Simulation summary

According to DFT (r2SCAN), cubic Zr6BiSb in Pm-3 has a density of states at the Fermi level with spin-orbit coupling of 1.36 per eV per atom.
According to DFT (r2SCAN), tetragonal ordered AcW0.5Mo0.5N3 in P4mm has a density of states at the Fermi level with spin-orbit coupling of 0.11 per eV per atom.
According to DFT (r2SCAN), hexagonal ScAuGa in P-62m has a density of states at the Fermi level with spin-orbit coupling of 0.23 per eV per atom.
At the DFT (r2SCAN) level, monoclinic Pt3ZnSi5 in C2/c shows a density of states at the Fermi level with spin-orbit coupling of 0.21 per eV per atom and a cohesive energy with SOC of 4.97 eV atom⁻¹.
According to r2SCAN+U, trigonal MnAlIrO6 in P-31c has a density of states at the Fermi level with spin-orbit coupling of 0.25 per eV per atom.
According to r2SCAN+rVV10, tetragonal BaSnSe2F in P4/nmm has a density of states at the Fermi level with spin-orbit coupling of 0.31 per eV per atom.
According to DFT (r2SCAN), tetragonal PdAgAuAl in P4mm has a density of states at the Fermi level with spin-orbit coupling of 0.28 per eV per atom.
At the DFT (r2SCAN) level, rhombohedral PtAg4 in R-3m shows a density of states at the Fermi level with spin-orbit coupling of 0.32 per eV per atom.
At the DFT (r2SCAN) level, tetragonal Ta3Mn2Fe in P4/mmm shows a density of states at the Fermi level with spin-orbit coupling of 0.57 per eV per atom and a cohesive energy with SOC of 5.71 eV atom⁻¹.
According to DFT (r2SCAN), LaAuAl3 in I4mm has a density of states at the Fermi level with spin-orbit coupling of 0.24 per eV per atom.
At the DFT (r2SCAN) level, cubic Hf4Ni7Ge6 in Im-3m shows a density of states at the Fermi level with spin-orbit coupling of 0.74 per eV per atom.
At the DFT (r2SCAN) level, CaMgPtSn in Cmc21 shows a density of states at the Fermi level with spin-orbit coupling of 0.37 per eV per atom.
According to DFT (r2SCAN), tetragonal Hf2Ni2Ga in P4/mbm has a density of states at the Fermi level with spin-orbit coupling of 0.58 per eV per atom.
According to DFT (r2SCAN), HfVFe in Amm2 has a density of states at the Fermi level with spin-orbit coupling of 0.74 per eV per atom and a cohesive energy with SOC of 5.24 eV atom⁻¹.
According to DFT (r2SCAN), Au2In3Ga9 in Immm has a density of states at the Fermi level with spin-orbit coupling of 0.35 per eV per atom.
At the DFT (r2SCAN) level, tetragonal VPt6Zn in P4/mmm shows a density of states at the Fermi level with spin-orbit coupling of 0.80 per eV per atom and a cohesive energy with SOC of 5.10 eV atom⁻¹.
At the DFT (r2SCAN) level, Pd5Au7 in C2/m shows a density of states at the Fermi level with spin-orbit coupling of 0.37 per eV per atom.
At the DFT (r2SCAN) level, ThCr2Si2-type SrPd2Sb2 in I4/mmm shows a density of states at the Fermi level with spin-orbit coupling of 0.36 per eV per atom.
According to DFT (r2SCAN), orthorhombic Ni4Pt3 in Immm has a density of states at the Fermi level with spin-orbit coupling of 1.06 per eV per atom and a cohesive energy with SOC of 4.92 eV atom⁻¹.
According to DFT (r2SCAN), tetragonal SrAu3Ga4 in P4/mmm has a density of states at the Fermi level with spin-orbit coupling of 0.34 per eV per atom.
According to DFT (r2SCAN), tetragonal Ni2RhSb in P4/mmm has a density of states at the Fermi level with spin-orbit coupling of 0.52 per eV per atom.
At the DFT (r2SCAN) level, triclinic Ni2RhTe4 in P-1 shows a density of states at the Fermi level with spin-orbit coupling of 0.45 per eV per atom.
At the DFT (r2SCAN) level, hexagonal ZrTa2AlC2 in P63/mmc shows a density of states at the Fermi level with spin-orbit coupling of 0.23 per eV per atom and a cohesive energy with SOC of 7.32 eV atom⁻¹.
At the DFT (r2SCAN) level, monoclinic Y2MnSn2 in C2/m shows a density of states at the Fermi level with spin-orbit coupling of 0.31 per eV per atom.